We ran SevenNet-l3i5 (machine-learned potential) on BaAlGaO3F2 in P-62c and found that its bulk modulus K is 87 GPa.

When Li₂CaSi₂O₆ in R3̄ is calculated with MACE-MPA-0 (machine-learned potential), the bulk modulus K is 36 GPa.